| formula | symmetry | case | method | D(E) averaged from about 0.4 eV below to about 0.4 eV above EF [states/eV per atom] |
|---|---|---|---|---|
| Ti5Pd3 | P4/mmm | neutral Pd-on-Ti antisite (site 2 of 3), 32-atom cell | hybrid DFT (HSE06) | 0.723 |